(110) surface of molybdenum with a 2×1 superstructure of oxygen in threefold hollows at half-monolayer coverage, surface Mo atom (bonded to O and 10 Mo, and to P of the adsorbate; 1.1 Å below the adsorbate-free surface's top heavy atom) beside intact adsorbed PH3, adsorbate coverage of 0.89 per nm² / r2SCAN+rVV10 / Mo–O bond length 2.15 Å / minimum Mo–Mo bond length 2.60 Å / largest bond length d(Mo–Mo) 3.25 Å / Mo–P bond length to the adsorbate 2.50 Å